First-principles data

crystal  system  method  remark  result
N atom occupying a grain-boundary interstice in hcp Ru, asymmetric 70° boundary, (10 -6 -4 1)/(8 -6 -2 -9)  130 sites prescreened with a machine-learned potential, this one at rank 2 from the most stable, 0.99 solute atoms per square nanometre  r2SCAN + Landauer transport  this method missed its lab check on pure metals' clean boundaries  increase in resistance-area product over the clean boundary 0.007 fΩ m²; area-normalized resistance 0.767 fΩ m²; mean reflection coefficient for electrons arriving from the (10 -6 -4 1) grain 51.9 %; mean reflection coefficient for electrons arriving from the (8 -6 -2 -9) grain 57.6 %; Landauer conductance per unit area 0.7141 ×10¹⁵ S/m²
W segregated to the Σ3 (111)[1-10] symmetric tilt GB in body-centred cubic Mo  occupying Mo lattice sites, 5.82 solutes per nm²  LAK + Landauer transport  the same calculation in r2SCAN missed its lab check on pure metals' clean boundaries; the solute hardly binds there; the solute's site lies off the boundary plane; may not be converged  increase in resistance-area product over the clean boundary 0.047 fΩ m²; area-normalized resistance 0.854 fΩ m²; mean electron reflection probability 49.8 %; Landauer conductance per unit area 0.5836 ×10¹⁵ S/m²
Al at the Σ27 (115)[1-10] symmetric tilt grain boundary in fcc Cu  occupying Cu lattice sites, 3.01 solutes per nm²  r2SCAN + Landauer transport  this method missed its lab check on pure metals' clean boundaries; may depend on the cell's size; may not be converged; the boundary changed form in its last relaxation  increase in resistance-area product over the clean boundary 0.069 fΩ m²; area-normalized resistance 0.190 fΩ m²; mean electron reflection probability 17.7 %; Landauer conductance per unit area 0.9295 ×10¹⁵ S/m²